Simulation summary

P substituting for Ni at the coincidence interface of Si-terminated NiSi2(111) with Si-terminated 3C-SiC(111) (one solute atom per 1.13 nm², matched at 9:13 surface cells, rotated by 13.9°, SiC strained by 2.9% and 2.9%) was studied in r2SCAN meta-GGA (remark: not checked against measurements; an idealized interface, with no sites tried inside the SiC), where its minimum segregation energy over all sites, relative to a substitutional site in bulk NiSi2 (negative if bound) equals -1.15 eV.
Within r2SCAN meta-GGA, O dopant on the Si lattice site at the Shockley partial with 90° between its line and Burgers vector in Si (Fd-3m) (Burgers vector 1/6⟨112⟩, line along ⟨110⟩, glide plane (111), core structure: glide set, with the single-period reconstruction, one defect per 15.4 Å of line) is found to have an O nearest-neighbour distance at the dislocation core (q = 0) of 1.69 angstrom, a Löwdin charge on O at the dislocation core in charge state 0 of -0.77 e, a lowest-energy site to core center distance (q = 0) of 2.1 angstrom and a ΔV/V (Voronoi) of its most favorable site in the clean core (q = 0) of -1.2 %.
Bi on Si's site in alpha-quartz SiO2 (P3221) (charge 0, spin 1/2, about C1 symmetry, nucleus: O with 1 Si at 1.60 Å and 1 Bi at 2.02 Å, 3.15 Å from the atom with the most spin) was studied in r2SCAN on HSE06 geometries (remark: in a test radical the isotropic part was over 25% off the all-electron value), where its Fermi contact hyperfine coupling a_iso of ¹⁷O equals -55.3 MHz and its anisotropic ¹⁷O hyperfine coupling constant b (A∥ = a + 2b) equals -11.3 MHz.
B incorporated on the C sublattice complexed with B incorporated on the C sublattice in 4H-CSi (P6_3mc) (4H polytype, charge 0, on the C site with 4 Si at 1.89 Å, atom: Si with 2 C at 1.84 to 1.85 Å and 2 B at 1.97 to 1.98 Å, 2.0 Å from the defect) was studied in HSE06 ΔSCF on r2SCAN geometries (remark: such values missed their lab check; the frozen core may make Si's shifts 10 to 20% too large), where its ΔEB(Si 2p) relative to the same site in the perfect lattice equals -0.59 eV and its Si 2p binding energy minus its site-averaged value in the defect-free lattice equals -0.57 eV.
Within DFT (PBEsol), the band of the Zr-O stretch of O bonded to Mo and Zr (mixed with the Mo-O stretch of O bonded to Mo and three Zr; Mo-Cl stretch of Cl bonded to Mo; one mode per cell) at the reacting site after the step MoO2Cl2 → MoO2Cl* + Cl* on bare m-ZrO2(-111) (computational cell 1.3 nm² in area) (remark: the product may have lower forms) is found to have a mean internuclear distance r of the bonds taking part in the stretch of 2.295 angstrom.
(CH3)2NNH2* on C6H6-precovered Mo(110), 1.7 C6H6 nm⁻² (slab area 1.75 × 10⁻¹⁴ cm² per cell) was studied in RPBE//rev-vdW-DF2 (remark: the same calculation in rev-vdW-DF2 missed its lab check on clean surfaces; the clean surface's cell may differ in width), where its adsorption energy penalty vs. the clean surface (positive = weaker binding) equals 0.61 eV.
A Ga atom (bonded to 5 O at 1.88 to 2.06 Å) in amorphous In-Ga oxide (In:Ga = 1:2) (defect-free, quenched sample 5) was studied in r2SCAN with semicore states (remark: such values missed their lab check; a learned potential made the glass), where its ⁷¹Ga QCC (C_Q) equals 9.1 MHz.
rock salt-type AlN:Li,Ta (16.7% Li, 16.7% Ta, relative to all cations) (unstressed, disorder represented by a single Al32Li8Ta8N48 quasirandom cell) was studied in r2SCAN+rVV10, where its mean net Bader charge of Al equals 2.54 e, its mean net Bader charge of Ta equals 2.62 e, its mean net Bader charge of Li equals 0.88 e and its mean net Bader charge of N equals -2.27 e.
gaseous SiClF2CH3 was studied in ωB97X-D3(BJ), where its dipole moment μ equals 2.31 D.
the gas-phase ligand exchange Pt(CH3)3Cp + AlCl3 → Pt(CH3)2CpCl + Al(CH3)Cl2 was studied in transition-state theory with Eckart tunneling on r2SCAN-D4//ωB97X-D3(BJ) (remark: not checked against measurements; a lower saddle may exist), where its log10 of the high-pressure-limit rate constant (cm³ molecule⁻¹ s⁻¹) at 100 °C equals -25.9, its log10 of the high-pressure-limit rate constant (cm³ molecule⁻¹ s⁻¹) at 200 °C equals -23.8, its log10 of the high-pressure-limit rate constant (cm³ molecule⁻¹ s⁻¹) at 300 °C equals -22.3 and its log10 of the high-pressure-limit rate constant (cm³ molecule⁻¹ s⁻¹) at 400 °C equals -21.3.
interstitial boron (B) at the coincident interface between Ru(0001) and B20 CoSi(001) (0.96 nm² of interface per solute atom, supercell with 5:15 surface cells, rotation angle 11.6°, in-plane strains in Ru of 2.5% and -1.4%) was studied in r2SCAN meta-GGA (remark: not checked against measurements; an idealized interface, with no sites tried inside the Ru; r2SCAN probably overstates its magnetism; the host has moments that may be an artifact; the interface was relaxed in a higher electronic state; the conductor would break within itself first), where its free-surface segregation energy from an interstitial site in bulk CoSi (negative if bound) (solute on the Ru fracture surface) equals -2.98 eV.
the elementary step Co(CH2CHCH2)(CO)3* → Co(CH2CHCH)(CO)3* + H* on the Si termination of CoSi2(111) at 8.1 nm⁻² Cl precoverage (slab area 1.49 × 10⁻¹⁴ cm² per cell) was studied in rev-vdW-DF2 (remark: the barrier may be too high, as the path starts above the reactants' lowest state; the layer rearranges into a higher form than its reference, and a lower one may exist), where its C-H bond length in the transition state (breaking bond) equals 1.50 angstrom, its imaginary frequency of the transition state (magnitude, rigid slab) equals 601 cm^-1, its total net Bader charge of the adsorbed species in the TS geometry equals -0.52 e and its change in forward activation energy on including zero-point energy equals -0.18 eV.
Within r2SCAN ΔSCF, P incorporated on the Si sublattice in O4SiZr (I4_1/amd) (charge -1, atom: Si with 4 O at 1.67 to 1.71 Å and 1 P at 2.32 Å, 2.3 Å from the defect) (remark: such values missed their lab check; the frozen core may make Si's shifts 10 to 20% too large) is found to have a Si 2p binding energy shift with respect to the pristine bulk of -0.53 eV, an initial-state Si 2p binding-energy shift with respect to the pristine crystal of -0.21 eV and a final-state relaxation contribution to the Si 2p BE shift from the perfect-lattice value of -0.32 eV.
Si-C bond breaking by NH2O⁻ in the water-solvated Si(OH)F2-CH3 cluster model of a low-permittivity organosilicate (associative attack at 1 molar etchant, with 3 more water molecules included explicitly) was studied in PBE0-D3(BJ)/SMD//B3LYP-D4 (remark: this method missed its lab check), where its Gibbs free energy barrier at 25 °C (largest rise from the reactants or any preceding minimum, including off-path minima) equals 119.3 kJ mol⁻¹ and its log10 of the Eyring rate constant per bond (s⁻¹) at 25 °C and 1 M etchant equals -8.1.
Within DFT (PBEsol), CoAl (Pm-3m) (in shear on (110) along [1-11], other stresses relaxed) (remark: the same calculation in r2SCAN missed its lab check) is found to have an ideal shear strength (ISS) taken as the first peak in true stress of 13.9 GPa.
Within DD-PBE0 on HSE06 geometries, Mg incorporated on the Ge sublattice in quartz-type GeO2 (charge +1, spin 3/2, about C2 symmetry, nucleus: Mg with 4 O at 1.90 to 1.97 Å, part of the defect, 1.97 Å from the atom with the most spin) (remark: a lower, rearranged state exists; the ground state is unsure) is found to have an e²qQ/h for ²⁵Mg of 7.73 MHz and an integrated spin magnetization in the atom's Voronoi volume of -0.015 electrons.
The ligand transfer F* + Si(CH3)3(OCH3) → OCH3* + SiF(CH3)3, which hands OCH3 to a top Li atom (originally bonded to 5 F) on LiF(100) (periodic surface cell, 1.18 nm² in area) was studied in rev-vdW-DF2//r2SCAN+rVV10 (remark: not checked against measurements), where its initial-state adsorption energy E_ads (negative values indicate binding) equals -0.44 eV and its ΔE (separated reactants → separated products, most stable surface structure found) equals 0.51 eV.
An O atom (neighbours In at 2.12 Å (which has 6 O), In at 2.19 Å (5 O), In at 2.27 Å (6 O)) in amorphous indium-zinc oxide (5:1 In:Zn) (no defects, quench #4, broadening = 1 eV, energy calibrated to expt. ZnO peak) was studied in r2SCAN with half a core hole (remark: not checked against measurements; a learned potential made the glass), where its σ_peak (O K-edge absorption, 1st of 2 peaks) equals 1.01 Mb and its cross section at the 2nd of 2 maxima in the O K-edge NEXAFS equals 1.27 Mb.
Within rev-vdW-DF2, the band of the bend of OH bonded to two Hf (mixed with the Hf-O stretch of OH bonded to two Hf; the 4th highest in wavenumber of 4 such; one mode per cell) at the reacting site after the step O-H* + HfCl4 → O-HfCl3* + HCl on a-HfO2 (6.7 OH/nm²) (computational cell 1.2 nm² in area) (remark: not checked against measurements; one small patch, and a learned potential made the glass; the product may have lower forms) is found to have an IR intensity per cell with the field normal to the surface of 17 km/mol.
An In atom (bonded to 5 O; to 6 O without the defect; 2.45 Å from the defect) at an O vacancy holding one H (charge -1; as H on metal; the missing O was bonded to 1 In and 3 Zn; nearest metals Zn at 1.7 Å, Zn at 1.9 Å, Zn at 2.0 Å, In at 2.4 Å and Zn at 3.6 Å) in amorphous InGaZnO_x (In/Ga/Zn molar ratio 1/1/4) was studied in HSE06 on r2SCAN geometries (remark: such values missed their lab check, which had only other elements; a learned potential made the glass; it may ionize in a larger cell; metals trap two of the electrons, and in HSE06 such forms are almost never as stable as charge +1; includes a lasting rearrangement of the glass), where its nuclear quadrupole interaction constant C_Q(¹¹⁵In) equals -247 MHz.
Within RPBE, an O vacancy near the interface of La-doped HfO2/SiO2 on Si(001) (4.8 Å into the amorphous HfO2 from interface 2, the first interface of SiO2 with HfO2, total charge 0, reaction: the O vacancy + H2 → 2 H on its cations) (remark: one path at one site in one model; not checked against measurements) is found to have a transition-state energy relative to the isolated neutral site and gas-phase H2 of 0.69 eV and a relative energy of the final state (zero: separated neutral site and H2 gas molecule) of -1.45 eV.
Within LAK on r2SCAN geometries, InAlP2 in space group P-4m2 doped to 1.4×10²¹ cm⁻³ with Si on the P sublattice (6.25% of sites) (ordered alloy, neutral dopants in a periodic supercell, undoped r2SCAN lattice parameters, without SOC) (remark: not checked against measurements) is found to have an undoped-host energy of the Γ–Z conduction valley 0.21 of the way from Γ toward Z, measured from the CBM of 0.137 eV, a doping-induced change in the energy of the conduction valley at 0.21 of the way along Γ→Z relative to the CBM of 0.001 eV, an energy of the R conduction valley above the CBM, undoped host of 0.324 eV and a doping-induced change in the energy of the R-point electron valley above the conduction band edge of 0.007 eV.
Within r2SCAN+rVV10, the initially bare rutile SnO2(110) surface at HBr coverage of 1.6 nm⁻² (periodic surface cell, 1.29 nm² in area) (remark: sensitive to the slab's thickness) is found to have a pre-modification mean Bader charge of surface Sn that becomes bonded to 1 added Br of 2.53 e, a mean Bader charge of surface Sn bonded to 1 added Br, after modification of 2.47 e, a pre-modification average Sn–O back-bond distance (bonds that remain unbroken) at surface Sn sites that bind 1 added Br of 2.035 angstrom and a mean d(Sn–O) of intact back bonds, post-modification, surface Sn with 1 added Br of 2.086 angstrom.
Within HSE06 on r2SCAN geometries, an In atom (bonded to 6 O; 3.87 Å from the defect) at an O vacancy holding one H (charge +1; as H on metal; the missing O was bonded to 1 In and 2 Ga; nearest metals Ga at 1.9 Å, Ga at 2.5 Å, In at 2.6 Å, In at 2.9 Å and Ga at 3.6 Å) in amorphous In-Ga oxide (In:Ga = 2:1) (remark: such values missed their lab check, which had only other elements; a learned potential made the glass) is found to have a nuclear quadrupole interaction constant C_Q(¹¹⁵In) of 152 MHz.